RuPdCaGe2 (space group I-4m2, No. 119)
functional: PBEsol+SOC
density of states within about 0.2 eV of the Fermi level: 0.359 states/eV per atom

Co3NiCu2 (space group P4mm), +1% biaxial strain in the (001) plane, other dimensions held
functional: DFT-LDA
density of states within about 0.2 eV of the Fermi level: 1.025 states/eV per atom
spin polarisation near the Fermi level: -64.82 %
largest spin moment on one atom: 1.551 μB